Calculations on an In atom (neighbours O at 2.10, 2.13, 2.14, 2.20 and 2.31 Å; nearest metal Ga at 3.01 Å; 2.21 Å from the defect) at an O vacancy (charge +2; the missing O was bonded to 1 In and 2 Ga; nearest metals In at 2.2 Å, Ga at 3.0 Å, Ga at 3.0 Å, Zn at 3.1 Å and Ga at 3.4 Å) in amorphous In-Ga-Zn-O (In:Ga:Zn = 1:1:2) with LAK on r²SCAN geometries (remark: such values missed their lab check, which had only other elements; a learned potential made the glass) yield a ¹¹⁵In quadrupolar coupling constant C_Q of 237 MHz and an asymmetry η$_{Q}$ of the quadrupole coupling tensor of 0.81.
Calculations on an In atom (bonded to 6 O; 3.89 Å from the defect) at interstitial H (charge -1; as a hydroxyl; nearest metals Zn at 2.7 Å, In at 2.8 Å, Ga at 2.8 Å, In at 3.0 Å and Zn at 3.1 Å) in InGaZnO$_{4}$ (amorphous, low density, 5.24 g/cm³) with DFT (r2SCAN) (remark: such values missed their lab check, which had only other elements; a learned potential made the glass; metals trap two of the electrons, and in HSE06 such forms are almost never as stable as charge +1; includes a lasting rearrangement of the glass; the sign means little, as η is near 1) yield a ¹¹⁵In quadrupolar coupling constant C_Q of 98 MHz and an asymmetry η$_{Q}$ of the quadrupole coupling tensor of 0.98.
Calculations on an In atom (bonded to 5 O at 2.07 to 2.33 Å) in amorphous In-Ga-Zn oxide (In:Ga:Zn = 2:2:1) (defect-free, quenched sample 6) with HSE06 on r²SCAN geometries (remark: such values missed their lab check, which had only other elements; a learned potential made the glass) yield a ¹¹⁵In quadrupolar coupling constant C_Q of -76 MHz.
With HSE06 on r²SCAN geometries, we obtain for an In atom (bonded to 5 O; to 6 O without the defect; 3.54 Å from the defect) at an O vacancy (charge +2; the missing O was bonded to 2 In, 1 Ga and 1 Zn; nearest metals Zn at 2.1 Å, In at 2.5 Å, In at 2.5 Å, Ga at 2.7 Å and In at 3.5 Å) in amorphous In-Ga-Zn-O (In:Ga:Zn = 3:1:1) (remark: such values missed their lab check, which had only other elements; a learned potential made the glass; includes a lasting rearrangement of the glass) a ¹¹⁵In quadrupolar coupling constant C_Q of -177 MHz.
With HSE06 on r²SCAN geometries, we obtain for an In atom (neighbours O at 2.13, 2.13, 2.20, 2.20 and 2.58 Å; H at 1.88 Å; nearest metal In at 3.16 Å; 1.88 Å from the defect) at an O vacancy holding two H (charge 0; as two H on metals; the missing O was bonded to 1 In and 2 Zn; nearest metals Zn at 2.2 Å, In at 2.2 Å, Zn at 2.4 Å, In at 2.9 Å and Zn at 3.2 Å) in amorphous In-Ga-Zn-O (In:Ga:Zn = 2:1:3) (remark: such values missed their lab check, which had only other elements; a learned potential made the glass) a ¹¹⁵In quadrupolar coupling constant C_Q of 231 MHz and an asymmetry η$_{Q}$ of the quadrupole coupling tensor of 0.57.
Calculations on an In atom (bonded to 6 O; 3.60 Å from the defect) at an O vacancy holding one H (charge -1; as H on metal; the missing O was bonded to 4 In; nearest metals Ga at 1.6 Å, In at 2.2 Å, In at 2.3 Å, In at 2.6 Å and In at 3.7 Å) in amorphous InGaO_x (In/Ga = 3/1) with LAK on r²SCAN geometries (remark: such values missed their lab check, which had only other elements; a learned potential made the glass; it may ionize in a larger cell; metals trap two of the electrons, and in HSE06 such forms are almost never as stable as charge +1) yield a ¹¹⁵In quadrupolar coupling constant C_Q of 206 MHz.
Calculations on an In atom (bonded to 5 O; 3.03 Å from the defect) at interstitial H (charge -1; as H on metal; nearest metals Zn at 1.7 Å, Ga at 1.9 Å, Zn at 2.6 Å, Ga at 2.9 Å and In at 3.0 Å) in amorphous In-Ga-Zn-O (In:Ga:Zn = 1:2:1) with DFT (r2SCAN) (remark: such values missed their lab check, which had only other elements; a learned potential made the glass; usually not the lowest form at this charge; includes a lasting rearrangement of the glass) yield a ¹¹⁵In quadrupolar coupling constant C_Q of -279 MHz and an asymmetry η$_{Q}$ of the quadrupole coupling tensor of 0.72.
Calculations on an In atom (bonded to 5 O; to 6 O without the defect; 3.21 Å from the defect) at interstitial H (charge -1; as a hydroxyl; nearest metals In at 2.3 Å, In at 2.4 Å, In at 2.4 Å, In at 2.8 Å and In at 2.9 Å) in amorphous In-Ga-Zn-O (In:Ga:Zn = 3:1:2) with HSE06 on r²SCAN geometries (remark: such values missed their lab check, which had only other elements; a learned potential made the glass; it may ionize in a larger cell; metals trap two of the electrons, and in HSE06 such forms are almost never as stable as charge +1; the sign means little, as η is near 1) yield a ¹¹⁵In quadrupolar coupling constant C_Q of -169 MHz.
Calculations on an In atom (with a share of the trapped electrons; neighbours O at 2.14, 2.18, 2.26 and 2.56 Å; nearest metal Ga at 2.63 Å; 1.39 Å from the defect) at an O vacancy (charge 0; the missing O was bonded to 1 In and 2 Ga; nearest metals In at 1.4 Å, Ga at 2.0 Å, Ga at 2.5 Å, Zn at 3.5 Å and Ga at 3.5 Å) in amorphous In-Ga-Zn-O (In:Ga:Zn = 2:3:1) with DFT (r2SCAN) (remark: such values missed their lab check, which had only other elements; a learned potential made the glass) yield a ¹¹⁵In quadrupolar coupling constant C_Q of 339 MHz and an asymmetry η$_{Q}$ of the quadrupole coupling tensor of 0.60.
With HSE06 on r²SCAN geometries, we obtain for an In atom (bonded to 6 O; 3.59 Å from the defect) at an O vacancy holding one H (charge -1; as H on metal; the missing O was bonded to 1 Ga and 2 Zn; nearest metals Zn at 1.6 Å, Zn at 1.7 Å, Zn at 2.1 Å, Zn at 2.2 Å and Zn at 3.3 Å) in amorphous In-Ga-Zn oxide (In:Ga:Zn = 1:1:4) (remark: such values missed their lab check, which had only other elements; a learned potential made the glass; it may ionize in a larger cell; metals trap two of the electrons, and in HSE06 such forms are almost never as stable as charge +1; includes a lasting rearrangement of the glass) a ¹¹⁵In quadrupolar coupling constant C_Q of 220 MHz.
Calculations on an In atom (bonded to 6 O; to 5 O without the defect; 3.64 Å from the defect) at an O vacancy holding two H (charge 0; as two H on metals; the missing O was bonded to 3 In and 1 Zn; nearest metals In at 2.1 Å, In at 2.2 Å, Zn at 2.3 Å, In at 3.1 Å and In at 3.2 Å) in amorphous In-Ga-Zn-O (In:Ga:Zn = 10:1:1) with LAK on r²SCAN geometries (remark: such values missed their lab check, which had only other elements; a learned potential made the glass) yield a ¹¹⁵In quadrupolar coupling constant C_Q of 245 MHz.
With LAK on r²SCAN geometries, we obtain for an In atom (bonded to 5 O; 2.89 Å from the defect) at interstitial H (charge -1; as a hydroxyl; nearest metals Zn at 2.4 Å, Zn at 2.5 Å, Zn at 2.6 Å, Zn at 2.6 Å and Zn at 2.7 Å) in amorphous InZnO_x (In/Zn = 1/3) (remark: such values missed their lab check, which had only other elements; a learned potential made the glass; it may ionize in a larger cell; metals trap two of the electrons, and in HSE06 such forms are almost never as stable as charge +1; the sign means little, as η is near 1) a ¹¹⁵In quadrupolar coupling constant C_Q of 86 MHz.
With DFT (r2SCAN), we obtain for an In atom (bonded to 5 O; 2.95 Å from the defect) at an O vacancy holding one H (charge -1; as H on metal; the missing O was bonded to 3 In; nearest metals In at 2.1 Å, In at 2.1 Å, In at 2.2 Å, Ga at 3.3 Å and In at 3.3 Å) in amorphous In-Ga-Zn-O (In:Ga:Zn = 2:1:2) (remark: such values missed their lab check, which had only other elements; a learned potential made the glass; metals trap two of the electrons, and in HSE06 such forms are almost never as stable as charge +1) a ¹¹⁵In quadrupolar coupling constant C_Q of 151 MHz and an asymmetry η$_{Q}$ of the quadrupole coupling tensor of 0.86.
Calculations on an In atom (bonded to 5 O at 2.08 to 2.25 Å) in amorphous In-Ga-Zn oxide (In:Ga:Zn = 4:1:1) (defect-free, quenched sample 2) with HSE06 on r²SCAN geometries (remark: such values missed their lab check, which had only other elements; a learned potential made the glass; the sign means little, as η is near 1) yield a ¹¹⁵In quadrupolar coupling constant C_Q of -143 MHz.
With HSE06 on r²SCAN geometries, we obtain for an In atom (bonded to 5 O at 2.06 to 2.32 Å) in amorphous In2O3 (defect-free, quenched sample 3) (remark: such values missed their lab check, which had only other elements; a learned potential made the glass) a ¹¹⁵In quadrupolar coupling constant C_Q of -195 MHz.
Calculations on an In atom (neighbours O at 2.19, 2.21, 2.23, 2.28 and 2.30 Å; H at 1.87 Å; nearest metal Ga at 3.14 Å; 1.87 Å from the defect) at interstitial H (charge -1; as H on metal; nearest metals In at 1.9 Å, In at 1.9 Å, Ga at 2.7 Å, Ga at 2.8 Å and Ga at 3.3 Å) in amorphous InGaO_x (In/Ga = 1/2) with DFT (r2SCAN) (remark: such values missed their lab check, which had only other elements; a learned potential made the glass; usually not the lowest form at this charge; the sign means little, as η is near 1) yield a ¹¹⁵In quadrupolar coupling constant C_Q of 205 MHz and an asymmetry η$_{Q}$ of the quadrupole coupling tensor of 0.95.
Calculations on an In atom (bonded to 6 O; 3.66 Å from the defect) at an O vacancy (charge +2; the missing O was bonded to 2 In and 1 Zn; nearest metals In at 2.3 Å, In at 2.6 Å, Zn at 2.8 Å, Ga at 2.9 Å and Ga at 3.4 Å) in amorphous In-Ga-Zn-O (In:Ga:Zn = 3:2:1) with LAK on r²SCAN geometries (remark: such values missed their lab check, which had only other elements; a learned potential made the glass) yield a ¹¹⁵In quadrupolar coupling constant C_Q of -147 MHz.
With DFT (r2SCAN), we obtain for an In atom (bonded to 6 O; 3.51 Å from the defect) at interstitial H (charge +1; as a hydroxyl; nearest metals In at 2.5 Å, In at 2.7 Å, Zn at 2.8 Å, In at 2.9 Å and In at 3.0 Å) in amorphous In-Ga-Zn oxide (In:Ga:Zn = 5:1:3) (remark: such values missed their lab check, which had only other elements; a learned potential made the glass) a ¹¹⁵In quadrupolar coupling constant C_Q of -177 MHz and an asymmetry η$_{Q}$ of the quadrupole coupling tensor of 0.14.
Calculations on an In atom (bonded to 5 O at 2.06 to 2.28 Å) in amorphous In-Ga-Zn-O (In:Ga:Zn = 4:2:3) (undefected host, quenched structure no. 3) with DFT (r2SCAN) (remark: such values missed their lab check, which had only other elements; a learned potential made the glass) yield a ¹¹⁵In quadrupolar coupling constant C_Q of 321 MHz and an asymmetry η$_{Q}$ of the quadrupole coupling tensor of 0.83.
Calculations on an In atom (bonded to 5 O at 2.06 to 2.26 Å) in amorphous InGaO_x (In/Ga = 2/1) (undefected host, quenched structure no. 2) with DFT (r2SCAN) (remark: such values missed their lab check, which had only other elements; a learned potential made the glass; the sign means little, as η is near 1) yield a ¹¹⁵In quadrupolar coupling constant C_Q of 290 MHz and an asymmetry η$_{Q}$ of the quadrupole coupling tensor of 0.99.
Calculations on an In atom (bonded to 4 O at 2.05 to 2.12 Å) in amorphous In-Ga-Zn oxide (In:Ga:Zn = 2:1:1) (defect-free, quenched sample 5) with DFT (r2SCAN) (remark: such values missed their lab check, which had only other elements; a learned potential made the glass) yield a ¹¹⁵In quadrupolar coupling constant C_Q of -317 MHz and an asymmetry η$_{Q}$ of the quadrupole coupling tensor of 0.82.
Calculations on an In atom (bonded to 6 O; 2.91 Å from the defect) at interstitial H (charge -1; as a hydroxyl; nearest metals Zn at 2.5 Å, In at 2.6 Å, In at 2.8 Å, In at 2.9 Å and In at 2.9 Å) in amorphous InZnO_x (In/Zn = 5/1) with DFT (r2SCAN) (remark: such values missed their lab check, which had only other elements; a learned potential made the glass; it may ionize in a larger cell; metals trap two of the electrons, and in HSE06 such forms are almost never as stable as charge +1; includes a lasting rearrangement of the glass) yield a ¹¹⁵In quadrupolar coupling constant C_Q of -169 MHz and an asymmetry η$_{Q}$ of the quadrupole coupling tensor of 0.36.